Calculated properties

compound  space group  functional  alloy formation enthalpy from the R3 parent compounds CaMgP2Se6 and CaMgP2Te6 [meV atom⁻¹]
CaMgP2Te3Se3  P1  HSE06+D3  7.951